DFT results

Q: What does HSE06 on r²SCAN geometries give for C_i at the Si-terminated core of the 90° Shockley partial of a basal-plane dislocation in SiC [P63mc] (4H polytype, Burgers vector 1/3⟨1-100⟩, line along ⟨11-20⟩, glide plane (0001), core structure: glide set, with the single-period reconstruction, one defect per 12.3 Å of line) (remark: not checked against measurements)?
A: The ground-state charge of the core-segregated defect with EF at the middle of the band gap is 0.00 e, the most stable charge state in the bulk with the Fermi level at mid-gap is 0.00 e, the Fermi level above the bulk VBM at which the defect at the core changes between charge states +1 and 0 is 1.48 eV, the Fermi level above the bulk VBM at which the defect at the core changes between charge states 0 and -1 is 1.90 eV, the Fermi level above the bulk VBM at which the defect at the core changes between charge states -1 and -2 is 2.44 eV and the (+2/+1) transition level above the bulk valence band maximum for the defect in bulk material is 0.99 eV.